Simulation summary

| formula | symmetry | theory | total-energy difference E − E(ordered P3) [meV/atom] |
|---|---|---|---|
| GeSi3O8 | No. 150 | SevenNet-0+D3(BJ) (machine-learned potential) | -3.916 |